Rb4CaP in P4/nmm by r²SCAN => crystal density 1.81 g/cm³, formation energy with respect to competing phases 15 meV/atom, cohesive energy (E_coh) 1.88 eV/atom, total density of states (TDOS) at EF 0.37 per eV per atom
α-niobium dioxide by r2SCAN+rVV10 => max. AOFM for longitudinal acoustic waves 189.94 10⁻¹⁵ s³/kg, maximum Brillouin figure of merit n⁷p²/(ρv) 8059.8 10⁻⁹ m² s/kg, pressure coefficient of the mean refractive index 8.39 10⁻³ per GPa, maximum stress-optic coefficient 63.7 per TPa